Simulation summary

According to r2SCAN, β-LiAl [No. 227] has a density of states N(E) averaged over approximately E_F ± 0.2 eV of 0.121 states/eV per atom and a T_m of 988.8 K. When it is measured, the melting point is 993 K. According to revPBE, In2PSb [P4/mmm] has a density of states N(E) averaged over approximately E_F ± 0.2 eV of 0.574 states/eV per atom and an average Fermi velocity of 7.313 10⁵ m/s.